Computed values

Sr-Ga compound Sr₃Ga₄ in Immm, (100) slab, slab thickness = 10.7 Å | r2SCAN | DOS near EF (about ±0.2 eV): 0.699 states/eV per atom
CrRh3 in Pm-3m | HSE06 | DOS near EF (about ±0.2 eV): 0.688 states/eV per atom | electron spin polarization in an energy window around EF: 20.77 % | maximum site-projected spin moment: 3.212 μ_B
Ti-Cu compound TiCu₂ in P6/mmm, (101̄0) slab, slab thickness = 10.9 Å | optB86b-vdW | DOS near EF (about ±0.2 eV): 0.834 states/eV per atom
Hf-Fe-Sn compound Hf₂Fe₃Sn in P6₃/mmc, (101̄0) slab, slab thickness = 8.8 Å | MS-B86bl | DOS near EF (about ±0.2 eV): 0.700 states/eV per atom | electron spin polarization in an energy window around EF: -16.05 % | maximum site-projected spin moment: 2.595 μ_B
ruthenium palladium silicide Ru₄PdSi₅ in P4/mmm, (110) slab, slab thickness = 6.2 Å | optB88-vdW | DOS near EF (about ±0.2 eV): 0.525 states/eV per atom
Ta-Mn compound Ta₃Mn in P4/mmm, (110) slab, slab thickness = 8.8 Å | PBEsol | DOS near EF (about ±0.2 eV): 0.989 states/eV per atom
PdAg2 in Pnma, (001) surface, 9.1 Å film | GAM | DOS near EF (about ±0.2 eV): 0.317 states/eV per atom
MgHf4Zr5 in P4/mmm | LDA | DOS near EF (about ±0.2 eV): 1.331 states/eV per atom